| formula | space group | case | method | remark | result |
|---|---|---|---|---|---|
| monoclinic HfZrSn2O8 | Pm | - | SevenNet-l3i5 (machine-learned potential) | - | lowest Γ-point phonon frequency excluding acoustic modes (imaginary reported as negative) 66.95 cm-1 |
| trigonal Sr3Ga3Ge2TaO14 | P321 | biaxial ε∥ = +1%, (0001) plane | r2SCAN+D3(BJ) | - | theoretical minimum direct band gap 4.345 eV |
| MgCoCu2B | P4/mmm | - | DFT-PBEsol | without LO-TO splitting | maximum zone-center phonon frequency (no LO-TO splitting) 671 cm-1 |
| orthorhombic NaCd2InS4 | Pmm2 | - | DFT-PBEsol | - | mass density 3.975 g cm⁻³; mean NN distance 2.468 Å |